Calculated properties

- YFeCd5 (space group P4/mmm), +1.6% biaxial strain in the (110) plane, other dimensions held: r²SCAN (remark: not the ground state) total magnetic moment per atom 0.0 μB per atom
- Mn2Co4SiGe (space group P4/mmm): GGA-PBEsol DOS within ~0.2 eV of EF 0.306 states/eV per atom, electron spin polarization in an energy window around EF 97.70 %, maximum atom-resolved spin moment 3.045 μ_B
- Fe7TlN2 (space group P4/mmm): SCAN total magnetic moment per atom 1.9 μB per atom
- hexagonal Gd2O3 (space group P-3m1), +1.6% biaxial strain in the (11-20) plane: PET-OMat-S (machine-learned potential) E_strain 3.735 meV atom⁻¹, average in-plane stress (σxx + σyy)/2 (tensile > 0) 2.662 GPa
- C24H15F6O8BiS8 (space group P-1): rVV10 bulk modulus 25 GPa
- YNiIn5 (space group P4/mmm): PET-OMat-S (machine-learned potential) c44 23.84 GPa, Voigt-Reuss-Hill Poisson ratio ν_VRH 0.300, longitudinal sound speed in the polycrystalline material 3.618 km s⁻¹, isotropic aggregate VS 1.935 km s⁻¹, Debye characteristic temperature from elastic data 226.7 K
- CrIr3 (space group Pm-3m), +2.25% shear strain between [110] and [001]: PET-OMat-S (machine-learned potential) E_strain 5.637 meV atom⁻¹, shear stress τ 5.731 GPa
- ZnWO4 (space group C2): mBEEF (remark: doubtful: it includes the strain energy of another functional's geometry) formation enthalpy -1.9 eV/atom; vs experiment: ZnWO4 (sanmartinite, P2/c): formation enthalpy -294.6 kcal/mol (298 K)